## TaWMo<sub>2</sub> (P4/mmm, #123)
DFT-r2SCAN results
lattice constant a: 3.186 Å
unit-cell edge length c: 6.382 Å

## SrAl2Te4 (Cccm), neutral Al-on-Te antisite (site 2 of 2), 28-atom cell, from the pure elements
r2SCAN+D3(BJ) results
formation energy: 4.20 eV